Computed values

Formula  Case  Theory  Remark  Result
clean amorphous HfO₂  reaction Ru(PhEt)(Et-chd) → Ru(PhEt)* + Et-chd (Ru(PhEt)(Et-chd) = (1-ethyl-1,4-cyclohexadiene)(ethylbenzene)ruthenium), 1.19 nm² supercell  r2SCAN+rVV10  not checked against measurements; one patch of a glass that a learned potential made  reaction energy with the products still adsorbed, referenced to the separated reactants -1.38 eV; overall reaction energy, separated reactants to separated products -0.46 eV
amorphous SiO2 with 4.1 OH per nm²  reaction O-[C3H9Si]* + Co(iPr-amd)2 → O-Co(iPr-amd)* + [C3H9Si]iPr-amd (Co(iPr-amd)2 = bis(N,N'-diisopropylacetamidinato)cobalt) at a full inhibitor layer of (dimethylamino)trimethylsilane (bound by SiMe3(NMe2) + H* → SiC3H9* + C2H7N; 2.8 per nm²), 1.45 nm² cell  r2SCAN+rVV10  not checked against measurements; its electronic state is in doubt; one patch of a glass that a learned potential made; the slab has a lower form  overall reaction energy, separated reactants to separated products 1.49 eV